DFT results

According to r²SCAN, against HSE06's band edges, substitutional sodium on the cadmium site in cubic ordered Cd0.25Zn0.75Se (P-43m) has an E_A − E_V of 0.34 eV and a deepest defect level measured from the nearest band edge of 0.34 eV.